We ran LDA on ordered In1.5Ga0.5NSb in Cm and found that its formation energy is 0.01 eV/atom.

When VFe3 in Pm-3m (+0.5% uniaxial strain along [111]) is calculated with r²SCAN-L (remark: doubtful), the volume is 11.8 Å³/atom.

When ordered TiSi0.5Ge0.5 in Amm2 is calculated with GGA-PBEsol, the density of states within about 0.2 eV of the Fermi level is 0.379 states/eV per atom, the mean Fermi velocity is 2.926 10⁵ m/s, the shear modulus (Hill average) is 85.73 GPa, the Young's modulus (Hill average) is 215.2 GPa, the Drude plasma energy (mean over directions) is 2.625 eV and the resistivity times mean free path, ρλ (mean over directions) is 27.77 10⁻¹⁶ Ω m².

We ran PET-MAD-S 1.6 (machine-learned potential) on InGa2AlN2Sb2 in Pm (remark: without LO-TO splitting) and found that its highest zone-center phonon frequency is 790 cm-1.

We ran r²SCAN on NaLa2TaO6 in P21/c and found that its volume is 13.9 Å³/atom.

When SrAs2O6 in P-31m is calculated with BLYP, the static dielectric constant is 10.9.

When TiSnS2Se2 in C2 is calculated with r²SCAN, the lattice constant a is 8.132 Å, the lattice constant b is 10.37 Å, the lattice constant c is 5.736 Å, the density is 3.728 g/cm³, the mean distance to the nearest neighbour is 2.341 Å and the mean distance from S to its 2 nearest neighbours is 2.348 Å.

We ran MS-PBEl on ordered Ti4FeZn0.5Cd0.5 in I4/mmm and found that its density of states within about 0.4 eV of the Fermi level is 0.719 states/eV per atom.

We ran r²SCAN+D3(BJ) on ordered PSeBr0.75Cl0.25 in Cm (remark: without LO-TO splitting) and found that its highest zone-center phonon frequency is 452 cm-1.

When Ga3AlN3As in Pm (-2.4% (001) biaxial strain) is calculated with r²SCAN (remark: without LO-TO splitting), the highest zone-center phonon frequency is 670 cm-1.

We ran PET-OMAD-S (machine-learned potential) on Rb2TaNbO6 in R3m and found that its lowest optical phonon at the zone centre (negative if imaginary) is 138.8 cm⁻¹.

We ran r²SCAN on AuAg4Sn in C2/m and found that its density of states within about 0.2 eV of the Fermi level is 0.260 states/eV per atom.